* VNi3Se4 (space group P-42m), -1% biaxial strain in the (001) plane: hybrid DFT (HSE06) density of states within about 0.2 eV of the Fermi energy 0.696 states/eV per atom, E_strain 0.838 meV/atom, ⟨σ_∥⟩ (tension positive) -0.767 GPa
* ScTaMoIr (space group F-43m): SCAN density of states within about 0.2 eV of the Fermi energy 0.971 states/eV per atom, ⟨v_F⟩ 3.380 10⁵ m/s
* Nb₂PtNiCu₂Al₂ (space group P4̄m2): DFT-PBEsol density of states within about 0.2 eV of the Fermi energy 0.552 states/eV per atom, G_VRH 44.25 GPa, Hill-averaged Young's modulus 123.2 GPa, elastic stiffness coefficient c11 267.9 GPa, elastic stiffness coefficient c12 116.2 GPa, elastic stiffness coefficient c13 179.6 GPa
* NiAuSn₈ (space group C222): LAK density of states within about 0.2 eV of the Fermi energy 0.347 states/eV per atom
* OsF₆ (space group R3̄): DFT (LDA) density of states within about 0.2 eV of the Fermi energy 0.920 states/eV per atom, spin polarisation of the electronic states near the Fermi level 99.93 %, largest atomic spin magnetic moment 1.335 μ_B
* AsS (space group P6₃mc): r2SCAN+rVV10 (remark: doubtful) density of states within about 0.2 eV of the Fermi energy 0.768 states/eV per atom
* MoWSb₃ (space group Cm): DFT-PBEsol density of states within about 0.2 eV of the Fermi energy 0.462 states/eV per atom
* Sr₂Ni₃ (space group P3̄m1): DFT-PBEsol density of states within about 0.2 eV of the Fermi energy 0.870 states/eV per atom, G_VRH 19.19 GPa, Hill-averaged Young's modulus 49.70 GPa, elastic stiffness coefficient c11 127.3 GPa, elastic stiffness coefficient c12 40.59 GPa, elastic stiffness coefficient c13 7.09 GPa
* NbTaSi3C5 (space group P3m1): DFT (LDA) density of states within about 0.2 eV of the Fermi energy 0.384 states/eV per atom
* Ca₂Ir₃As₄ (space group P4mm), ε = +1.5% along [001], all other strain components zero: DFT-PBEsol (remark: doubtful) density of states within about 0.2 eV of the Fermi energy 0.411 states/eV per atom
* LaCuP (space group P63/mmc), on the lattice of LaPdP: DFT (r2SCAN) density of states within about 0.2 eV of the Fermi energy 0.866 states/eV per atom, G_VRH 42.64 GPa, Hill-averaged Young's modulus 107.5 GPa, elastic stiffness coefficient c11 132.6 GPa, elastic stiffness coefficient c12 28.42 GPa, elastic stiffness coefficient c13 62.53 GPa
* Pt₅Ag₃ (space group R3̄m): TM (remark: doubtful) density of states within about 0.2 eV of the Fermi energy 0.666 states/eV per atom
* ScIr2Cd (space group Fm-3m), on the lattice of ScIr2In: DFT (LDA) density of states within about 0.2 eV of the Fermi energy 0.535 states/eV per atom, ⟨v_F⟩ 5.883 10⁵ m/s
* LaY4 (space group I4/m): DFT-PBEsol density of states within about 0.2 eV of the Fermi energy 1.579 states/eV per atom, G_VRH 22.30 GPa, Hill-averaged Young's modulus 56.21 GPa, relative energy E_rel (reference: R3̄m structure) 12.55 meV/atom, ν (Hill average) 0.260, polycrystalline longitudinal sound velocity 3.645 km/s
* Bi₃Se₄ (space group R3̄m), at 2 GPa: DFT (LDA) density of states within about 0.2 eV of the Fermi energy 0.392 states/eV per atom
* hcp Co (space group P6₃/mmc): DFT-PBEsol density of states within about 0.2 eV of the Fermi energy 0.847 states/eV per atom, ⟨v_F⟩ 3.709 10⁵ m/s, spin polarisation of the electronic states near the Fermi level -61.71 %, largest atomic spin magnetic moment 1.587 μ_B; vs experimental value: ordered moment = 1.72 μB (for Co, 0 K, neutron diffraction)
* BAl3SbAs3 (space group P3m1): DFT (LDA) density of states within about 0.2 eV of the Fermi energy 0.115 states/eV per atom
* ScAuAl (space group P6̄2m): DFT-PBEsol density of states within about 0.2 eV of the Fermi energy 0.315 states/eV per atom, G_VRH 58.78 GPa, Hill-averaged Young's modulus 151.0 GPa, elastic stiffness coefficient c11 203.7 GPa, elastic stiffness coefficient c12 68.68 GPa, elastic stiffness coefficient c13 97.60 GPa
* CaHgAs (space group P6₃mc), using the CaAuAs cell parameters: vdW-DF2 density of states within about 0.2 eV of the Fermi energy 0.375 states/eV per atom
* Mo₂IrO₆ (space group P3̄m1), at 5 GPa: DFT (r2SCAN) (remark: not the ground state) density of states within about 0.2 eV of the Fermi energy 0.163 states/eV per atom, spin polarisation of the electronic states near the Fermi level -12.68 %, largest atomic spin magnetic moment 1.395 μ_B
* Ta₂Nb₂SiC₂ (space group R3m), +2.4% (0001) biaxial strain: DFT-PBEsol density of states within about 0.2 eV of the Fermi energy 0.518 states/eV per atom, ⟨σ_∥⟩ (tension positive) 6.494 GPa
* Mn3Sn (space group Fm-3m), -4.5% uniaxial strain along [001]: WC (remark: not the ground state; doubtful) density of states within about 0.2 eV of the Fermi energy 0.708 states/eV per atom, ⟨v_F⟩ 1.854 10⁵ m/s, spin polarisation of the electronic states near the Fermi level 93.02 %, largest atomic spin magnetic moment 2.877 μ_B; vs experimental value: unstrained Mn3Sn (phase not stated): ordered moment = 3 μB (for Mn, approximate, non-collinear 120 degree order)
* B2 InY: DFT (r2SCAN) density of states within about 0.2 eV of the Fermi energy 0.472 states/eV per atom, ⟨v_F⟩ 4.717 10⁵ m/s, G_VRH 22.86 GPa, Hill-averaged Young's modulus 61.05 GPa, elastic stiffness coefficient c11 71.02 GPa, elastic stiffness coefficient c12 57.16 GPa
* ordered Ba₀.₅Sr₀.₅RhO₃ (space group P3m1): rev-vdW-DF2 density of states within about 0.2 eV of the Fermi energy 0.579 states/eV per atom